Simulation summary

| Compound | System | Method | Remark | Result |
|---|---|---|---|---|
| gaseous NEtMe | name: ethylmethylaminyl radical | CCSD(T)//ωB97X-D3(BJ) | not checked against measurements; spin-contaminated | vertical ionisation energy (VIE) 9.49 eV |
| Al-on-Ru substitutional defect at a CsCl-type RuAl Σ5 (210)[001] symmetric tilt CSL boundary | 0.84 solute atoms per nm² | RPBE | not checked against measurements | E_seg (best site, relative to the matching site in bulk RuAl, negative if bound) -1.57 eV |
| rearranged form of amorphous SiO2 with F | one impact of a neutral 5 eV Cl atom, incident along the normal, aimed at a point 0.1 Å from the highest Si atom, on a line that passes 0.89 Å from F 0.8 Å above the top and 0.10 Å from Si 0.4 Å below the top, slab at 0 K, at the moment of the greatest force on the projectile | PBEsol on r²SCAN geometries | not checked against measurements; one trajectory, not a mean; a learned potential made the glass | E_pot relative to the resting slab plus the isolated projectile 1.29 eV |
| bare Ru(0001) versus amorphous SiO2 with 4.1 OH per nm² | initial uptake of triisobutylaluminium with no inhibitor, precursor at 10 Pa | transition-state theory on r²SCAN+rVV10 (no better than guessing on published processes) | this method missed its lab check on sticking probabilities; first steps on ideal surfaces, not a film's selectivity; one patch of a glass that a learned potential made; the slab has a lower form; this approach missed its lab check on selectivity; uptake on Ru(0001) may be too high | log10 of the ratio of the uptake rate on Ru(0001) to that on SiO2 at 150 °C 0.0; log10 of the ratio of the uptake rate on Ru(0001) to that on SiO2 at 250 °C 0.0; log10 of the ratio of the uptake rate on Ru(0001) to that on SiO2 at 350 °C 0.0 |